Crystal	Symmetry	Case	Method	Remark	Result
antifluorite Na2Se	Fm-3m	As on Se's site, in the growth that favours it most	r²SCAN+rVV10 with HSE06 band edges	-	defect formation energy at the valence band maximum (q = +3) 0.87 eV; defect formation energy at the valence band maximum (q = +2) 0.46 eV
BaTaF₇	Pa3̄, #205	point defect Y(Ba), site 4b at 0.5 0.5 0.5, in the growth that favours it most	r²SCAN with HSE06 band edges	further charges may be stable	defect formation energy at the valence band maximum (q = 0) 1.13 eV
MgGeO3	Pbca	Mg on Ge's site, site 8c at 0.19 0.03 0.84, in the growth that favours it most	r²SCAN with HSE06 band edges	-	defect formation energy at the valence band maximum (q = +2) 3.26 eV; defect formation energy at the valence band maximum (q = +1) 3.81 eV; defect formation energy at the valence band maximum (q = -1) 5.94 eV; defect formation energy at the valence band maximum (q = -2) 8.75 eV
Li₂Ti₆O₁₃ (lithium hexatitanate)	C2/m, #12	point defect Oᵢ, in the growth that favours it most	r²SCAN with HSE06 band edges	-	defect formation energy at the valence band maximum (q = +1) 0.25 eV
monoclinic copper germanium sulphide	Cc, #9	point defect Mn(Cu), site 4a at 0.0 0.25 0.5, in the growth that favours it most	r²SCAN with HSE06 band edges	further charges may be stable	defect formation energy at the valence band maximum (q = +1) -0.01 eV
La₅O₂NS₄	C2/m, #12	point defect O(S), site 4i at 0.34 0 0.76, in the growth that favours it most	r²SCAN with HSE06 band edges	further charges may be stable	defect formation energy at the valence band maximum (q = 0) 0.66 eV
Ca₃HfZr₂N₆	C2/m, #12	point defect Mn(Hf), in the growth that favours it most	r²SCAN with HSE06 band edges	further charges may be stable	defect formation energy at the valence band maximum (q = 0) 1.19 eV
Ca₂LaNbO₆	R3, #146	point defect W(Nb), in the growth that favours it most	r²SCAN with HSE06 band edges	-	defect formation energy at the valence band maximum (q = +1) -3.11 eV; defect formation energy at the valence band maximum (q = 0) 1.03 eV; defect formation energy at the valence band maximum (q = -1) 5.60 eV; defect formation energy at the valence band maximum (q = -2) 10.50 eV
CdGaON	Pca2₁, #29	point defect S(N), in equilibrium with the phases into which the crystal would decompose	r²SCAN with HSE06 band edges	further charges may be stable	defect formation energy at the valence band maximum (q = +1) -0.41 eV; defect formation energy at the valence band maximum (q = 0) 1.23 eV
Sr₂TeF₂	I4/mmm, #139	point defect O(F), in the growth that favours it most	r²SCAN with HSE06 band edges	-	defect formation energy at the valence band maximum (q = 0) 0.64 eV; defect formation energy at the valence band maximum (q = -1) 0.71 eV
HfNb₃O₆	R3̄, #148	point defect S(O), site 18f at 0.02 0.2 0.67, in the growth that favours it most	r²SCAN with HSE06 band edges	further charges may be stable	defect formation energy at the valence band maximum (q = 0) 1.25 eV
BaMgAsF	P4/nmm, #129	point defect Ba(Mg), in the growth that favours it most	r²SCAN with HSE06 band edges	-	defect formation energy at the valence band maximum (q = +1) 2.10 eV
CaCu₂O₄	I4₁/a, #88	point defect Caᵢ, in equilibrium with the phases into which the crystal would decompose	r²SCAN with HSE06 band edges	-	defect formation energy at the valence band maximum (q = +2) 1.88 eV
tetragonal scheelite bismuth orthovanadate	I4₁/a, #88	vanadium-on-bismuth antisite defect, in the growth that favours it most	r²SCAN with HSE06 band edges	-	defect formation energy at the valence band maximum (q = +2) -1.07 eV; defect formation energy at the valence band maximum (q = +1) 0.22 eV; defect formation energy at the valence band maximum (q = 0) 1.86 eV; defect formation energy at the valence band maximum (q = -1) 4.10 eV
LaZnSbO	P4/nmm, #129	point defect Ho(La), in the growth that favours it most	r²SCAN with HSE06 band edges	-	defect formation energy at the valence band maximum (q = 0) 0.25 eV
BaLa₂O₄	Fd3̄m, #227	point defect N(O), in the growth that favours it most	r²SCAN with HSE06 band edges	-	defect formation energy at the valence band maximum (q = 0) 1.76 eV; defect formation energy at the valence band maximum (q = -1) 3.98 eV
La2Pd2O5	P42/m	Mn on Pd's site, in the growth that favours it most	r²SCAN with HSE06 band edges	-	defect formation energy at the valence band maximum (q = +2) -0.18 eV; defect formation energy at the valence band maximum (q = +1) -0.42 eV
Ba2Mg(BO3)2	R-3m	La on Ba's site, in the growth that favours it most	r²SCAN with HSE06 band edges	-	defect formation energy at the valence band maximum (q = +1) -3.21 eV; defect formation energy at the valence band maximum (q = 0) 2.07 eV; defect formation energy at the valence band maximum (q = -1) 7.84 eV
SrSiN₂	P2₁/c, #14	point defect Srᵢ, in the growth that favours it most	r²SCAN with HSE06 band edges	further charges may be stable	defect formation energy at the valence band maximum (q = +2) 0.61 eV
Sr₂ZnPdO₅	Cmc2₁, #36	point defect Co(Zn), in equilibrium with the phases into which the crystal would decompose	r²SCAN with HSE06 band edges	further charges may be stable	defect formation energy at the valence band maximum (q = +3) -1.10 eV; defect formation energy at the valence band maximum (q = +2) -0.80 eV
alpha-lead(IV) oxide	Pbcn, #60	point defect Cl(O), in equilibrium with the phases into which the crystal would decompose	r²SCAN with HSE06 band edges	further charges may be stable	defect formation energy at the valence band maximum (q = +1) 0.23 eV
Bi2Pt2O7	Fd-3m	Pb on Bi's site, in equilibrium with the phases into which the crystal would decompose	r²SCAN with HSE06 band edges	-	defect formation energy at the valence band maximum (q = -1) 1.39 eV
tetragonal barium titanium oxide	P4mm, #99	point defect Ru(Ti), in the growth that favours it most	r²SCAN with HSE06 band edges	By its imaginary polar vibration the perfect crystal would distort at 0 K, and these numbers are for the undistorted form	defect formation energy at the valence band maximum (q = +1) -1.77 eV; defect formation energy at the valence band maximum (q = 0) 0.23 eV; defect formation energy at the valence band maximum (q = -1) 2.44 eV; defect formation energy at the valence band maximum (q = -2) 4.84 eV
defect chalcopyrite zinc aluminum selenide	-	point defect Alᵢ, in the growth that favours it most	r²SCAN with HSE06 band edges	-	defect formation energy at the valence band maximum (q = +3) -4.07 eV; defect formation energy at the valence band maximum (q = +2) -1.61 eV; defect formation energy at the valence band maximum (q = +1) -0.02 eV; defect formation energy at the valence band maximum (q = -1) 6.20 eV
Sc₃Ga₅O₁₂	Ia3̄d, #230	point defect V(O), in the growth that favours it most	r²SCAN with HSE06 band edges	further charges may be stable	defect formation energy at the valence band maximum (q = +2) -5.42 eV
CaIn₂O₄ (calcium indium oxide)	Fd3̄m, #227	point defect Inᵢ, in the growth that favours it most	r²SCAN with HSE06 band edges	-	defect formation energy at the valence band maximum (q = +1) 0.71 eV
Mg₃V₂O₈ (magnesium orthovanadate)	R3̄m, #166	point defect Ni(Mg), in the growth that favours it most	r²SCAN with HSE06 band edges	-	defect formation energy at the valence band maximum (q = +1) -1.30 eV; defect formation energy at the valence band maximum (q = 0) 0.08 eV
rutile HfO2	P42/mnm	F on O's site, in the growth that favours it most	r²SCAN with HSE06 band edges	-	defect formation energy at the valence band maximum (q = 0) 1.13 eV
HgCd3Te4	P-4m2	Mn on Cd's site, site 2f at 0.5 0.5 0.25, in the growth that favours it most	r²SCAN+rVV10 with HSE06 band edges	-	defect formation energy at the valence band maximum (q = +2) 0.63 eV; defect formation energy at the valence band maximum (q = 0) 0.04 eV
tetragonal bismuthyl chloride	-	bismuth-site vanadium, in the growth that favours it most	r²SCAN+rVV10 with HSE06 band edges	-	defect formation energy at the valence band maximum (q = +1) -0.49 eV
Hg₂GeO₄	Fddd, #70	point defect Ge(Hg), in equilibrium with the phases into which the crystal would decompose	r²SCAN+rVV10 with HSE06 band edges	further charges may be stable	defect formation energy at the valence band maximum (q = +2) -1.29 eV; defect formation energy at the valence band maximum (q = +1) 0.81 eV
Sc₂W₃O₁₂ (scandium tungstate)	Pbcn, #60	point defect Sc(W), site 8d at 0.14 0.4 0.38, in the growth that favours it most	r²SCAN with HSE06 band edges	further charges may be stable	defect formation energy at the valence band maximum (q = +1) 3.88 eV; defect formation energy at the valence band maximum (q = 0) 5.97 eV; defect formation energy at the valence band maximum (q = -1) 9.08 eV; defect formation energy at the valence band maximum (q = -2) 12.35 eV; defect formation energy at the valence band maximum (q = -3) 15.51 eV